the reaction NH3* → NH2* + H* on Ru(10-15) precovered with 1.2 chd per nm², 1.69 nm² cell, chd: 1,3-cyclohexadiene / optB88-vdW//rev-vdW-DF2 (remark: the same calculation in rev-vdW-DF2 missed its lab check on clean surfaces' barriers; any barrier to entering the layer is left out) / transition-state energy referenced to the vapor-phase reactant -0.07 eV
reaction Rh(EtCp)(cod)* → Rh(cyclo[CH2CH2CHCHCH2CHCHCH])(EtCp)* + H* on Rh(111) precovered with 5.7 NH per nm², 1.57 nm² cell, cod: 1,5-cyclooctadiene / optB88-vdW//rev-vdW-DF2 (remark: the same calculation in rev-vdW-DF2 missed its lab check on clean surfaces' barriers; any barrier to entering the layer is left out) / transition-state energy referenced to the vapor-phase reactant -0.01 eV
CH3CH2I* → CH2CH2I* + H* on Mo(110) already carrying 5.3 × 10¹⁴ I adatoms/cm², 1.12 nm² cell / r2SCAN+rVV10//rev-vdW-DF2 (remark: the same calculation in rev-vdW-DF2 missed its lab check on clean surfaces' barriers; the barrier may be too high, as the path starts above the reactants' lowest state; any barrier to entering the layer is left out; the saddle is mainly another motion than the bond's breaking; further bonds break past the saddle) / transition-state energy referenced to the vapor-phase reactant -0.22 eV
HCOOH(ads) → CHOH(ads) + O(ads) on Ir(111) at a PF3 precoverage of 2.9 nm⁻², 1.03 nm² cell / r2SCAN+rVV10//rev-vdW-DF2 (remark: the same calculation in rev-vdW-DF2 missed its lab check on clean surfaces' barriers; any barrier to entering the layer is left out) / transition-state energy referenced to the vapor-phase reactant 0.03 eV